First-principles data

Ga₂B₅N₆P [R3m], C substituting for N (site 1 of 6), 16.7% C by HSE -> D(E) averaged from about 0.4 eV below to about 0.4 eV above EF 0.085 states/eV per atom
SrMoO₄ (strontium molybdate) [Cmcm], (100) surface plane, 11.4 Å film by TASK -> VBM depth below vacuum 7.7 eV
LaY2Sc3O9 [P1], Hf substituting for Y (site 1 of 2), 1 in 4 by r²SCAN (remark: doubtful: the result may have an error that comes from the set-up or the analysis) -> doped-site bond distance d_avg, averaged over the 7 nearest neighbours 2.262 Å
FrSeO₂F [P2₁/m], (010) surface plane, 9.9 Å film by sX-LDA -> calculated direct gap Eg,dir 4.741 eV
Cd5SeS2Te2 [Cm] by Stillinger-Weber (force field) -> cell volume per atom 29 Å³ per atom
MnCo₅Al₄ [P4/mmm], neutral missing Al atom (site 2 of 2), 40-atom cell by r²SCAN -> average outward displacement of the defect's nearest neighbors -0.042 Å, largest displacement magnitude among host-lattice atoms 0.081 Å
PdZrSb₂, (100)-cut slab, about 8 Å thick (on the ordered crystal's own axes) by GGA-PBEsol -> cell parameter a 4.229 Å, b-axis lattice constant 9.215 Å, mean distance to the closest neighbouring atom 2.775 Å, thickness t measured between outermost atomic centres 6.835 Å
KScSe₂ [R3̄m], (112̄0) surface plane, 7.9 Å film by LDA -> VBM depth below vacuum 4.8 eV